Simulation summary

[rigid-ion Morse (force field)] trigonal Ti2ZrSr2BaO9 (space group P-3m1): elastic tensor component C44 = 85.37 GPa, maximum zone-centre vibrational frequency of the computational cell = 880.1 cm⁻¹, Poisson's ratio (Voigt–Reuss–Hill average) = 0.272, isotropic aggregate VP = 7.275 km/s, speed of sound (shear waves, polycrystal) = 4.073 km/s, ΘD (elastic) = 573.8 K
[LDA] tetragonal Ga2Pd2Sm (100) (space group I4/mmm), 4.1 Å film: E_vac − EF = 4.13 eV
[r²SCAN] monoclinic ordered Sb2S1.5Te1.5 (010) (space group C2/m), 8.2 Å film: VBM depth below vacuum = 5.01 eV
[r2SCAN+rVV10] stibiocolumbite (SbNbO4), neutral vacant Sb site, 48-atom cell, from the pure elements (remark: doubtful: it includes the strain energy of another functional's geometry): defect formation enthalpy ΔHf = 5.86 eV
[PBE+D3] LiHg3 (space group P63/mmc), neutral B interstitial, under +1.2% of biaxial strain in the (0001) plane, 24-atom cell: D(E) averaged from about 0.4 eV below to about 0.4 eV above EF = 0.297 states/eV per atom
[PBEsol] monoclinic SrBaF2I2 (010) (space group P21/m), 4.6 Å film: VBM depth below vacuum = 6.33 eV
[vdW-DF-C09] Pb3ZrTi2O9 (space group P4mm), neutral Ti vacancy (site 2 of 2), 30-atom cell, from the pure elements (remark: doubtful: it includes the strain energy of another functional's geometry): defect formation enthalpy ΔHf = 14.05 eV
[HSEsol] W2Mo2Se7Te (space group Pm), sheet, 2 layers: calculated band gap = 1.62 eV
[HSE06@PBE] InAl2As3 (space group P3m1), (11-20) surface, 4.2 Å film: VBM depth below vacuum = 5.86 eV
[PBEsol] tetragonal La3Si2 (space group P4/mbm): D(E) averaged from about 0.4 eV below to about 0.4 eV above EF = 1.031 states/eV per atom
[PBEsol] HfZr3O8 (space group Pmm2), N substituting for O (site 5 of 6), 1 in 16: total spin moment per cell = 1 μ_B
[PBE] NbFeZn2 (space group P4/mmm): D(E) averaged from about 0.2 eV below to about 0.2 eV above EF = 0.517 states/eV per atom, mean Fermi velocity ⟨vF⟩ = 4.341 10⁵ m/s, spin polarization P close to the Fermi level = -18.12 %, largest local magnetic moment (spin contribution) = 2.385 μ_B
[r²SCAN] rock-salt silver chloride (110), 15.4 Å film: electron affinity (EA) = 4.35 eV; vs observed: AgCl (Fm-3m): electron affinity 3 eV
[PBEsol] triclinic Al4Mg (010) (space group P-1), 4.7 Å film: calculated band gap = 0.00 eV
[PBE] triclinic Ga3Cs4BSe12 (space group P1): hole effective mass (harmonic mean over directions) = 1.932 m₀, energy relative to the composition-weighted average of CsBSe3 and CsGaSe3 in their P21/c forms = 3.287 meV atom⁻¹
[PBE] MgZnO2 (space group R-3m) (remark: doubtful: it includes the strain energy of another functional's geometry): formation energy = -2.00 eV atom⁻¹